Relaxed structures from a DFT study of the reaction NH3(g) → NH2* + H* (dissociative adsorption; NH2 goes to the Si atom and H to the Ge atom) at the two atoms of one dimer (bare Si and bare Ge) on clean Si(001)-2×1

They can include metastable forms and reference structures, such as a clean host or a free molecule. Learned potentials proposed many of the starting structures, and made any amorphous part.

A slab (GeH35NSi111), relaxed in r2SCAN+rVV10 with the first 64 atoms held:
148
Lattice="15.3748 0 0 0 15.3748 0 0 0 25" pbc="T T F"
H 1.922 0.789 6
H 5.766 0.789 6
H 9.609 0.789 6
H 13.453 0.789 6
H 1.922 3.055 6
H 5.766 3.055 6
H 9.609 3.055 6
H 13.453 3.055 6
H 1.922 4.633 6
H 5.766 4.633 6
H 9.609 4.633 6
H 13.453 4.633 6
H 1.922 6.899 6
H 5.766 6.899 6
H 9.609 6.899 6
H 13.453 6.899 6
H 1.922 8.476 6
H 5.766 8.476 6
H 9.609 8.476 6
H 13.453 8.476 6
H 1.922 10.742 6
H 5.766 10.742 6
H 9.609 10.742 6
H 13.453 10.742 6
H 1.922 12.32 6
H 5.766 12.32 6
H 9.609 12.32 6
H 13.453 12.32 6
H 1.922 14.586 6
H 5.766 14.586 6
H 9.609 14.586 6
H 13.453 14.586 6
Si 1.922 1.922 6.968
Si 5.766 1.922 6.968
Si 9.609 1.922 6.968
Si 13.453 1.922 6.968
Si 1.922 5.766 6.968
Si 5.766 5.766 6.968
Si 9.609 5.766 6.968
Si 13.453 5.766 6.968
Si 1.922 9.609 6.968
Si 5.766 9.609 6.968
Si 9.609 9.609 6.968
Si 13.453 9.609 6.968
Si 1.922 13.453 6.968
Si 5.766 13.453 6.968
Si 9.609 13.453 6.968
Si 13.453 13.453 6.968
Si 0 1.922 8.327
Si 3.844 1.922 8.327
Si 7.687 1.922 8.327
Si 11.531 1.922 8.327
Si 0 5.766 8.327
Si 3.844 5.766 8.327
Si 7.687 5.766 8.327
Si 11.531 5.766 8.327
Si 0 9.609 8.327
Si 3.844 9.609 8.327
Si 7.687 9.609 8.327
Si 11.531 9.609 8.327
Si 0 13.453 8.327
Si 3.844 13.453 8.327
Si 7.687 13.453 8.327
Si 11.531 13.453 8.327
Si 3.89 0.001 9.673
Si 7.648 0 9.674
Si 11.57 0.002 9.69
Si 15.339 0 9.693
Si 3.879 3.843 9.695
Si 7.65 3.844 9.694
Si 11.566 3.844 9.68
Si 15.328 3.843 9.674
Si 3.891 7.687 9.674
Si 7.651 7.688 9.678
Si 11.568 7.685 9.692
Si 15.336 7.687 9.695
Si 3.879 11.531 9.691
Si 7.652 11.531 9.692
Si 11.574 11.53 9.672
Si 15.33 11.531 9.673
Si 1.941 0 10.938
Si 9.6 0 10.939
Si 1.902 3.844 10.942
Si 1.94 7.687 10.939
Si 9.601 7.689 10.948
Si 1.904 11.531 10.939
Si 9.627 11.528 10.939
Si 9.617 3.845 10.955
Si 5.768 0.001 11.122
Si 13.45 3.842 11.125
Si 5.77 7.688 11.125
Si 13.453 11.532 11.122
Si 13.453 -0.001 11.156
Si 5.765 3.844 11.159
Si 13.449 7.689 11.161
Si 5.762 11.532 11.151
Si 1.921 1.92 12.267
Si 9.601 1.916 12.273
Si 1.921 5.767 12.268
Si 9.6 5.769 12.282
Si 1.921 9.609 12.266
Si 9.607 9.608 12.267
Si 1.921 13.453 12.265
Si 9.613 13.455 12.252
Si 13.448 1.933 12.549
Si 5.773 9.599 12.544
Si 13.443 9.628 12.55
Si 13.444 13.439 12.547
Si 5.772 13.468 12.541
Si 5.767 1.906 12.55
Si 13.449 5.749 12.551
Si 5.767 5.779 12.55
Si 3.739 1.81 13.8
Si 7.787 1.802 13.814
Si 0.103 2.032 13.801
Si 11.42 2.022 13.803
Si 11.421 5.628 13.799
Si 0.103 5.652 13.802
Si 3.739 5.88 13.8
Si 7.782 5.889 13.822
Si 3.743 9.497 13.794
Si 7.812 9.523 13.777
Si 0.1 9.721 13.797
Si 11.416 9.773 13.797
Si 0.101 13.341 13.798
Si 11.418 13.329 13.8
Si 7.82 13.535 13.754
Si 3.743 13.569 13.795
Si 2.867 3.845 14.533
Si 8.656 3.845 14.541
Si 0.976 7.688 14.531
Si 2.865 11.532 14.52
Si 0.978 15.372 14.533
Si 10.55 15.359 14.519
Ge 10.568 7.703 14.608
Si 8.529 11.534 14.774
Si 0.646 11.53 15.25
Si 8.326 15.341 15.238
Si 3.204 0 15.259
Si 0.644 3.842 15.256
Si 10.88 3.829 15.252
Si 3.202 7.69 15.257
Si 8.26 7.716 15.281
Si 10.88 11.548 15.288
H 6.704 11.488 16.51
N 7.717 11.585 16.552
H 7.931 12.479 16.997
H 8.085 10.837 17.137
